Calculations on KZr5N6 [P-3m1] with r²SCAN yield a r2SCAN square-wire resistivity ρ (w = 8 nm, T = 300 K) of 53.6 μΩ·cm.
With r²SCAN, we obtain for Ag<sub>3</sub>Zn<sub>5</sub>Al<sub>3</sub> [P3m1, No. 156] a r2SCAN square-wire resistivity ρ (w = 8 nm, T = 300 K) of 22.2 μΩ·cm.
Calculations on SrC<sub>6</sub>H [P-6m2, No. 187] with r²SCAN yield a r2SCAN square-wire resistivity ρ (w = 8 nm, T = 300 K) of 14.7 μΩ·cm.
Calculations on Li<sub>6</sub>SnGe [P4/mmm, No. 123] with r²SCAN yield a r2SCAN square-wire resistivity ρ (w = 8 nm, T = 300 K) of 29.1 μΩ·cm.
Calculations on YbNiSi2 [Cmcm] with r²SCAN yield a r2SCAN square-wire resistivity ρ (w = 8 nm, T = 300 K) of 27.0 μΩ·cm.
Calculations on HfZrN<sub>2</sub> [P4/mmm, No. 123] with r²SCAN yield a r2SCAN square-wire resistivity ρ (w = 8 nm, T = 300 K) of 21.2 μΩ·cm.
With r²SCAN, we obtain for PrCu2Ga3 [P6/mmm] a r2SCAN square-wire resistivity ρ (w = 8 nm, T = 300 K) of 33.3 μΩ·cm.
Calculations on TaWCN [Pmm2] with r²SCAN yield a r2SCAN square-wire resistivity ρ (w = 8 nm, T = 300 K) of 98.0 μΩ·cm.
Calculations on Ti<sub>5</sub>Cd<sub>4</sub>C<sub>3</sub> [R-3m, No. 166] with r²SCAN yield a r2SCAN square-wire resistivity ρ (w = 8 nm, T = 300 K) of 21.6 μΩ·cm.
Calculations on ScTiBe<sub>10</sub> [P6/mmm, No. 191] with r²SCAN yield a r2SCAN square-wire resistivity ρ (w = 8 nm, T = 300 K) of 27.3 μΩ·cm.
Calculations on LiZn<sub>3</sub> [R32, No. 155] with r²SCAN yield a r2SCAN square-wire resistivity ρ (w = 8 nm, T = 300 K) of 17.4 μΩ·cm.
Calculations on Ta4CN3 [P-6m2] with r²SCAN yield a r2SCAN square-wire resistivity ρ (w = 8 nm, T = 300 K) of 29.8 μΩ·cm.
Calculations on Y<sub>2</sub>Cu<sub>3</sub>Zn<sub>8</sub>Ga<sub>6</sub> [R-3m, No. 166] with r²SCAN yield a r2SCAN square-wire resistivity ρ (w = 8 nm, T = 300 K) of 33.3 μΩ·cm.
With r²SCAN, we obtain for skutterudite nickel triphosphide a r2SCAN square-wire resistivity ρ (w = 8 nm, T = 300 K) of 87.2 μΩ·cm.
Calculations on HfBeGe [P-6m2, No. 187] with r²SCAN yield a r2SCAN square-wire resistivity ρ (w = 8 nm, T = 300 K) of 75.8 μΩ·cm.
Calculations on Sc3ZrH4S2 [P3m1] with r²SCAN yield a r2SCAN square-wire resistivity ρ (w = 8 nm, T = 300 K) of 33.2 μΩ·cm.
With r²SCAN, we obtain for Ti<sub>5</sub>B<sub>4</sub>C<sub>3</sub> [P-3m1, No. 164] a r2SCAN square-wire resistivity ρ (w = 8 nm, T = 300 K) of 38.8 μΩ·cm.
Calculations on RhBi<sub>3</sub> [Pnma, No. 62] with r²SCAN yield a r2SCAN square-wire resistivity ρ (w = 8 nm, T = 300 K) of 67.1 μΩ·cm.
With r²SCAN, we obtain for NaCaAg<sub>4</sub> [F-43m, No. 216] a r2SCAN square-wire resistivity ρ (w = 8 nm, T = 300 K) of 28.9 μΩ·cm.
Calculations on hafnium indium carbide MAX phase with r²SCAN yield a r2SCAN square-wire resistivity ρ (w = 8 nm, T = 300 K) of 18.8 μΩ·cm.
With r²SCAN, we obtain for Hf<sub>3</sub>O [P-31m, No. 162] a r2SCAN square-wire resistivity ρ (w = 8 nm, T = 300 K) of 35.6 μΩ·cm.
With r²SCAN, we obtain for Zr2B2N [P-6m2] a r2SCAN square-wire resistivity ρ (w = 8 nm, T = 300 K) of 39.5 μΩ·cm.
Calculations on ZrRhSn [F-43m, No. 216] with r²SCAN yield a r2SCAN square-wire resistivity ρ (w = 8 nm, T = 300 K) of 122.9 μΩ·cm.
Calculations on AcNiGe2Si [I4mm] with r²SCAN yield a r2SCAN square-wire resistivity ρ (w = 8 nm, T = 300 K) of 24.1 μΩ·cm.